CrIr$_{4}$ [I4/m, #87], (0 0 1) surface plane, 5.7 Å film
functional: r2SCAN+rVV10
remark: doubtful: it includes the strain energy of another functional's geometry
E$_{surf}$: 3.27 J/m2

CsRbTe$_{3}$ [Cmc2$_{1}$, #36], (1 1 0) surface plane, 13.7 Å film
functional: HSE06
ionisation energy: 4.37 eV

Al$_{2}$Ir$_{2}$NiZnZr$_{3}$ [Amm2, #38]
functional: MACE-MPA-0 (machine-learned potential)
remark: without LO-TO splitting
highest optical phonon frequency at Γ: 278 cm^-1

Al$_{8}$Ir$_{2}$W [Immm, #71], (0 0 1) surface plane, 16.5 Å film
functional: TM
work function Φ: 4.76 eV